DFT results

According to optB88-vdW, LaYO3 (P3m1) (1 + 1 superlattice) has a volume per atom of 15.1 Å3/atom.